- tetragonal Mg2WCo5B2 (space group P4/mbm, tetragonal): r2SCAN meta-GGA field gradient Vzz (Mg) 0.44 ×10²¹ V/m², field gradient's asymmetry (Mg) 0.56, quadrupole coupling size (Mg) 2.14 MHz, highest NQR line (Mg) 0.608 MHz, field gradient Vzz (W) -16.3 ×10²¹ V/m², field gradient's asymmetry (W) 0.00